Simulation summary

Formula  Space group  System  Theory  Result
As8Te3  R-3m  (0001)-plane biaxial strain: -4.5%  optB88-vdW  density of states within about 0.4 eV of the Fermi energy 0.277 states/eV per atom
RbNaIrF6  P312  -  HISS  lowest optical phonon frequency at Γ (imaginary shown as negative) -298.1 cm^-1
Ag2GeS2Te  Cmc2_1  -  DFT (PBEsol)  mean atomic volume 24 Å3/atom
ZrCuAl  Imma  -  DFT-LDA  density of states within about 0.2 eV of the Fermi energy 1.148 states/eV per atom